Computed values

tetragonal Si₅C₄Ge (space group I-4, No. 82) (under biaxial strain of -0.5% in the (001) plane) was studied in PET-OMAD-S+D3(BJ) (machine-learned potential), where its lowest q = 0 optical phonon frequency ν_opt (minus sign if imaginary) equals 229.8 cm^-1. monoclinic Ga₃Al₅N₈ (gallium aluminum nitride) (space group Pm, No. 6) was studied in GGA-PBEsol, where its lowest q = 0 optical phonon frequency ν_opt (minus sign if imaginary) equals 120.8 cm^-1, its average high-frequency dielectric constant equals 5.016 and its isotropically averaged refractive index n(λ → ∞) equals 2.240. Within GGA-PBEsol, tetragonal CaPb₃Se₂S₂ (space group P4/mmm, No. 123) is found to have a lowest q = 0 optical phonon frequency ν_opt (minus sign if imaginary) of 32.26 cm^-1. Within PET-OMat-S (machine-learned potential), Ni3In2 (space group R-3m) is found to have a lowest q = 0 optical phonon frequency ν_opt (minus sign if imaginary) of 79.38 cm^-1.